First-principles data

Task: estimate the B3LYP-D4/C-PCM with no outer waters result for [Ce(HSO4)(H2O)8]³⁺(aq) (tricapped trigonal prismatic, singlet, ligand bound by 1 sulfuryl O, protonated at sulfuryl O; ligand, in any protonation state: sulfate).
Answer: O-H bond length of the most positive H 0.974 Å, zero-point energy 593.2 kJ/mol and coordination number of Ce 9

Q: What does harmonic transition-state theory on optB88-vdW//rev-vdW-DF2 give for the reaction Mo((CH3)3CN)2(N(CH3)2)2* → Mo(CH3C(CH2)(CH3)N)((CH3)3CN)(N(CH3)2)2* + H* on Mo(110) precovered with 4.6 CO per nm² (1.75 nm² cell) (remark: the same calculation in rev-vdW-DF2 missed its lab check on clean surfaces' barriers; may be too fast, as any rise to the separated fragments isn't counted)?
A: The log10 of the forward rate constant in s⁻¹ (200 °C) is 5.6, the log10 of the forward rate constant in s⁻¹ (300 °C) is 6.9 and the log10 of the forward rate constant in s⁻¹ (400 °C) is 7.8.

Task: estimate the harmonic transition-state theory on r2SCAN+rVV10//rev-vdW-DF2 result for the elementary step RhCl(CO)2* → Rh(CO)2* + Cl* on Zn-covered Rh(111) with 15.9 preadsorbed Zn atoms per nm² (1.01 nm² cell) (remark: the same calculation in rev-vdW-DF2 missed its lab check on clean surfaces' barriers; the slab's lower magnetic state isn't used; may be too fast, as any rise to the separated fragments isn't counted).
Answer: log10 of the reaction probability per collision from the gas (300 °C) 0.0

Task: estimate the r2SCAN+rVV10 result for polar orthorhombic (Pca21) HfO2 with La on 6.25% of the cation sites and Ta on 6.25% of the cation sites ((001) film at -2% biaxial strain, one quasi-random Hf28La2Ta2O64 cell, uniform polarization reversal with the polar and spacer layers swapping roles) (remark: not checked against measurements).
Answer: switching barrier 65.2 meV per formula unit, energy of the reversed state relative to the start, with the dopants left in place -3.5 meV per formula unit and spontaneous polarization (half the charge switched along c) 58.1 μC/cm²

Q: What does binary-encounter-Bethe (BEB) theory on G0W0 levels//ωB97X-D3(BJ) give for gaseous VO(OiPr) (name: isopropoxooxovanadium) (remark: not checked against measurements)?
A: The total electron-impact ionization cross section at 10 eV is 0.132 Å², the total electron-impact ionization cross section at 12 eV is 0.692 Å², the total electron-impact ionization cross section at 15 eV is 2.38 Å², the total electron-impact ionization cross section at 20 eV is 5.88 Å², the total electron-impact ionization cross section at 30 eV is 10.9 Å² and the total electron-impact ionization cross section at 50 eV is 15.2 Å².

Q: What does HSE06 (partly with r2SCAN force constants) + T-matrix and Boltzmann transport give for a K atom occupying a Zn lattice site in wurtzite zinc oxide (space group P63mc) (q = -1, defect density 1×10²⁰ cm⁻³, without phonon-carrier scattering, orientational average) (remark: the same calculation in r2SCAN missed its lab check on dopants that give free carriers; the defect's scattering is probably a little low)?
A: The lattice thermal conductivity at 300 K (free paths limited by boundaries to 20 nm) is 9.19 W/(m K), the lattice thermal conductivity at 300 K (free paths limited by boundaries to 100 nm) is 16.2 W/(m K) and the lattice thermal conductivity at 300 K (free paths limited by boundaries to 1000 nm) is 24.7 W/(m K).

Q: What does r2SCAN+rVV10 give for the reaction Zn-O + NH3 → Zn-NH2 + H-O of one molecule with one Zn-O bond in amorphous-phase ZnSnO3 (at one 2.01 Å bond picked for a low transition state, with the attacked Zn bonded to 4 O, and the leaving O to 2 Sn and 1 Zn at angles of 98° and 132° to the bond) (remark: barely checked against measurements; a learned potential made the glass; other bonds change too; probably about 0.2 eV too low, to judge by coupled cluster on molecules; the search is unsure in glasses with a metal; a higher saddle may lie on the way)?
A: The activation barrier (from the molecule's lowest state beside the bond) is 0.59 eV.

Q: What does r2SCAN molecular dynamics give for one impact of a neutral 25 eV Ar atom on (100) surface of silicon, initially bare with p(2×2) buckled dimers, after addition of 13.5 chlorine atoms per square nanometer (incident along the normal, on a line that passes 1.76 Å from Cl 2.7 Å below the top and 1.50 Å from Si 7.7 Å below the top, slab at 0 K, depths below the host's highest atom, negative above it) (remark: one trajectory, not a mean)?
A: The kinetic energy of the projectile (at 38.3 fs) is 20.29 eV, the kinetic energy of the projectile (at 44.9 fs) is 18.22 eV, the kinetic energy of the projectile (at 108.5 fs) is 4.85 eV, the kinetic energy of the projectile (at 257.7 fs) is 2.60 eV, the kinetic energy of the projectile (at 452.7 fs) is 0.39 eV and the kinetic energy of the projectile (at 725.7 fs) is 0.95 eV.

Q: What does r2SCAN ΔSCF on r2SCAN+rVV10 geometries give for an N atom (in C6H18N3Sn; bonded to 2 C and Sn) of reacted Sn(NMe2)4 (split into C6H18N3Sn (on Ta) and C2H6N (on Ta)) on clean (100) facet of the cubic polymorph of TaN (distorted structure) (coverage 0.65 per nm²) (remark: not checked against measurements; the thin slab distorts; the surface is metastable, as it has a lower form; the slab is probably too thin, so it may be 0.4 eV off; other products may be lower; the hole is probably overscreened in this small cell)?
A: The core-level N 1s binding-energy shift (relative to N bonded to 2 C and Sn in gaseous Sn(NMe2)4, after adding the adsorbate-free surface's work function) is -1.26 eV and the final-state (screening) part of the N 1s shift (relative to N bonded to 2 C and Sn in gaseous Sn(NMe2)4, after adding the adsorbate-free surface's work function) is -1.52 eV.

Task: estimate the RPBE on r2SCAN geometries result for phosphorus-site tin (SnP) in molybdenum monophosphide (space group P-6m2, No. 187) (rich limits set by the pure elements or spontaneous vacancies, ignoring other compounds) (remark: not checked against measurements).
Answer: solution energy (Mo-rich, Sn from bulk Sn) 1.79 eV and solution energy (P-rich, Sn from bulk Sn) 3.04 eV

Q: What does DD-PBE0 on HSE06 geometries give for a substitutional platinum dopant (PtGe) in diamond-cubic germanium (at the measured lattice, charge -1, spin 1/2, about Cs symmetry, nucleus: Ge with 4 Ge at 2.45 Å, 6.2 Å from the atom with the most spin, mean of 2 alike) (remark: sensitive to the k-mesh; rough, as it's sensitive to the k-mesh; the isotropic part lacks core polarization)?
A: The isotropic ⁷³Ge hyperfine coupling a is -12.0 MHz and the axial ⁷³Ge hyperfine coupling b (A∥ = a + 2b) is -2.03 MHz.

Q: What does HSE06 give for a manganese interstitial defect (Mn_i) in cristobalite-like germanium(IV) selenide (space group I-42d, No. 122) (remark: a lower state may be missing; a further charge may be stable; this method missed its lab check)?
A: The highest stable charge is 2 e and the lowest stable charge is -2 e.

Task: estimate the ωB97M-V//ωB97X-D3(BJ) result for the gas-phase PtCl2(CO)2···In(CH3)3 adduct formed prior to ligand exchange to Pt(CH3)Cl(CO)2 and In(CH3)2Cl (singlet) (remark: not checked against measurements).
Answer: enthalpy at 298 K relative to the separated reactants -37.5 kJ/mol

Q: What does HSE06 on r2SCAN geometries give for a Zn atom (bonded to 4 O; 2.30 Å from the defect) at interstitial H (charge +1; as a hydroxyl; nearest metals Zn at 2.3 Å, Zn at 2.3 Å, Zn at 2.5 Å, Zn at 2.6 Å and Zn at 2.6 Å) in amorphous Ga-Zn mixed oxide with a molar Ga-to-Zn ratio of 1:5 (remark: such values missed their lab check; a learned potential made the glass)?
A: The quadrupole coupling C_Q of ⁶⁷Zn is 28.1 MHz.

Q: What does PBEsol on r2SCAN geometries give for an Ir atom dissolved interstitially in amorphous GeS2 (charge -1, Fermi level at mid-gap, mean over cells' lowest sites) (remark: not checked against measurements; a learned potential made the glass; the guest binds to a flaw of the glass in some cells)?
A: The solution energy (against bulk Ir) is -0.43 eV and the solution energy (against a free Ir atom) is -8.80 eV.

Q: What does DD-r2SCAN give for titanium-site cobalt (CoTi) in rutile titanium(IV) oxide (space group P4_2/mnm, No. 136) (net spin 1 μB at charge 0 and 2 μB at charge -1, in a metastable form at charge -1) (remark: the same atoms are lower as another defect; a lower electronic state was found; depends on the cell's size; such barriers missed their lab check, and real ones can be far lower)?
A: The Marcus capture barrier (electron capture at charge 0) is 0.60 eV.

Q: What does r2SCAN give for an In atom (neighbours O at 2.06, 2.09, 2.11, 2.17 and 2.19 Å; nearest metal Ga at 3.17 Å; 4.07 Å from the defect) at an O vacancy with one H 4.0 Å away (charge 0; as H on metal; the missing O was bonded to 2 In and 2 Zn; the metals nearest to the vacant site are Ga at 1.8 Å, In at 2.0 Å, Zn at 2.1 Å, Zn at 2.8 Å and Zn at 3.3 Å) in amorphous phase of In-Ga-Zn-O with 1:1:2 cation stoichiometry (remark: not checked against measurements; a learned potential made the glass; this method's Ga and In couplings were 30 to 70% too small in two measured radicals; the isotropic part lacks core polarization; this form is never the stable one in HSE06)?
A: The isotropic ¹¹⁵In hyperfine coupling is 61.4 MHz, the principal ¹¹⁵In hyperfine value (smallest in size) is 59.6 MHz, the principal ¹¹⁵In hyperfine value (middle in size) is 59.7 MHz and the principal ¹¹⁵In hyperfine value (largest in size) is 64.9 MHz.

Q: What does r2SCAN ΔSCF on HSE06 geometries give for an added O atom (bonded to 3 In at 2.06 to 2.17 Å; 2.5 Å into the amorphous InGaZn4O7 from the interface) at interstitial O (charge 0; 2.5 Å into the amorphous InGaZn4O7 from the interface) in a stack of amorphous Al2O3 film on amorphous InGaZn4O7 (remark: atoms' shifts narrowly missed their lab check; one small model of the interface; includes a wider rearrangement of the stack; atoms move off their sites)?
A: The core-level O 1s binding-energy shift (relative to the mean line inside the amorphous InGaZn4O7 without the defect) is -0.60 eV.

Task: estimate the r2SCAN ΔSCF on r2SCAN+rVV10 geometries result for a surface Hf atom (bonded to 6 O, and to O of the adsorbate; 0.9 Å below the adsorbate-free surface's top heavy atom; one of 3 alike) beside reacted dicobalt hexacarbonyl tert-butylacetylene (rearranged) on bare monoclinic-phase HfO2 (-111) substrate (coverage 0.76 per nm²) (remark: its lab check passed, but had no case like this; other products may be lower; less sure, as electrons probably drifted into a level that the hole pulls down; less sure for a transition metal in a compound).
Answer: core-level Hf 4f7/2 binding-energy shift (relative to the substrate's own line) 0.15 eV and final-state (screening) part of the Hf 4f7/2 shift (relative to the substrate's own line) 0.05 eV

Q: What does DD-r2SCAN give for a boron–carbon defect pair (B_Si–C_i) in 4H-carborundum (in its lowest form at each charge) (remark: not checked against measurements)?
A: The lowest principal value of the elastic dipole (positive if it expands the crystal) (charge +1, Fermi level at the valence band top) is -7.9 eV, the middle principal value of the elastic dipole (positive if it expands the crystal) (charge +1, Fermi level at the valence band top) is -4.5 eV and the highest principal value of the elastic dipole (positive if it expands the crystal) (charge +1, Fermi level at the valence band top) is 21.9 eV.

Q: What does binary-encounter-Bethe (BEB) theory on G0W0 levels//ωB97X-D3(BJ) give for gaseous MoO2H2 (name: dihydridodioxomolybdenum) (remark: not checked against measurements)?
A: The electron-impact ionization rate coefficient (Maxwellian electrons, kT = 2 eV) is 9.1e-17 m³/s, the electron-impact ionization rate coefficient (Maxwellian electrons, kT = 3 eV) is 1e-15 m³/s, the electron-impact ionization rate coefficient (Maxwellian electrons, kT = 5 eV) is 8.4e-15 m³/s and the electron-impact ionization rate coefficient (Maxwellian electrons, kT = 10 eV) is 5e-14 m³/s.

Q: What does LAK on r2SCAN geometries give for GaSb (F-43m) with Si on 6.25% of the Ga sites (1.1×10²¹ cm⁻³) (periodic array of neutral dopants, at the undoped r2SCAN+rVV10 lattice, no spin-orbit coupling) (remark: the same calculation in HSE06 missed its lab check)?
A: The calculated change in the band gap on doping (between the host-like band edges) is -0.095 eV.

Task: estimate the r2SCAN+rVV10 result for a surface Si atom (bonded to Si and 2 Ge, and to O of the adsorbate; 2.1 Å below the adsorbate-free surface's top heavy atom) beside reacted MoO2Cl2 (turned into Cl3MoO2 (with Cl from the slab, on Si)) on Cl-terminated Si0.5Ge0.5(100)-(2×1) (one Cl per dimer atom) (coverage 0.82 per nm²) (remark: one random arrangement of the alloy; other products may be lower).
Answer: bond length Si-Si 2.37 Å, shortest bond length Si-Ge 2.40 Å, longest bond length Si-Ge 2.46 Å and bond length Si-O (to the adsorbate) 1.64 Å

Q: What does rev-vdW-DF2 give for CH2CHCH2 on MnP-type RhSi(011) (axes b < a < c), Si termination, precovered with 15.2 Si per nm² (1.58 nm² cell)?
A: The net Bader charge on the adsorbate is -1.76 e, the work function change on adsorption is -0.25 eV and the highest harmonic wavenumber of the adsorbate is 2971 cm-1.

Task: estimate the HSE06-D3(BJ) on r2SCAN+rVV10 geometries result for a parallel bilayer of CdI2-type ZnCl2 on PtS2 in AbC CaB stacking (sites lettered from the bottom, anions in capitals, strained to a common lattice) (remark: not checked against measurements).
Answer: electrostatic potential step (vacuum above minus below) 49.2 mV

Q: What does ωB97X-D3(BJ) give for the transition state of the gas-phase protolysis Si(CH3)3(N(CH3)2) + PH3 → CH3N(CH3)Si(CH3)2PH2 + CH4 (singlet path)?
A: The H-C distance (forming bond) is 1.30 Å and the H-C Mayer bond order (forming bond) is 0.47.

Task: estimate the r2SCAN+rVV10 result for the etch step *OH + *OH → *O + H2O(g) (H2O forming from OH and a neighbouring OH; once the site has reacted with 2 HCl) on bare β-Ga2O3(010) (1.37 nm² cell) (remark: not checked against measurements; the initial surface may have a lower form; the surface is metastable, as it has a lower form).
Answer: reaction energy (to the separated products) 2.50 eV and reaction energy (to the adsorbed products, before desorption) 1.05 eV

Q: What does HISS give for an O vacancy with 2 N in place of 2 O beside it near the interface of amorphous HfO2 on amorphous InGa3Zn2O8 (0.7 Å into the amorphous InGa3Zn2O8 from interface 1) (remark: one site in one model; a nearby site is lower; a lower state of another sort isn't counted; a lower structure may be missing; involves a charge at which two N have bonded as N2 or its anion; the defect moves or rebonds away from this site; not checked against measurements)?
A: The passivation reaction energy (negative if exothermic) exchanging atoms with N2 molecules and O2 molecules (Fermi level at mid-gap of amorphous InGa3Zn2O8) is 1.56 eV.

Q: What does r2SCAN give for B_Si–H complex near the SiO2/Si(001) interface (model 2) (8.0 Å into the Si from interface 1) (remark: one site in one model; shallow levels aren't counted)?
A: The stable charge across the gap of Si is 0.00 e.

Q: What does LAK on r2SCAN geometries give for a Zn atom (bonded to 4 O; 3.78 Å from the defect) at an O vacancy holding one H (charge -1; as H on metal; the missing O was bonded to 2 In, 1 Ga and 1 Zn; nearest metals In at 2.0 Å, In at 2.2 Å, Zn at 2.5 Å, Ga at 3.0 Å and Zn at 3.1 Å) in amorphous phase of In-Ga-Zn-O with 2:1:3 cation stoichiometry (remark: such values missed their lab check; a learned potential made the glass; metals trap two of the electrons, and in HSE06 such forms are almost never as stable as charge +1)?
A: The quadrupole coupling C_Q of ⁶⁷Zn is 19.8 MHz.

Q: What does HSE06 on r2SCAN geometries give for a Zn atom (bonded to 5 O; 2.59 Å from the defect) at interstitial H (charge -1; as a hydroxyl; nearest metals In at 2.3 Å, Zn at 2.3 Å, Zn at 2.6 Å, In at 2.7 Å and In at 2.8 Å) in amorphous phase of In-Ga-Zn-O with 3:1:1 cation stoichiometry (remark: such values missed their lab check; a learned potential made the glass; it may ionize in a larger cell; metals trap two of the electrons, and in HSE06 such forms are almost never as stable as charge +1)?
A: The quadrupole coupling C_Q of ⁶⁷Zn is -19.8 MHz.

Q: What does r2SCAN+rVV10 give for single Sc atom on freestanding 1T-HfSe2 monolayer with one Se vacancy in the top Se layer (at the transition state for passing through) (remark: the spin state depends on the k-mesh)?
A: The Hirshfeld moment of Sc is 0.05 μB and the net spin moment is 1 μB.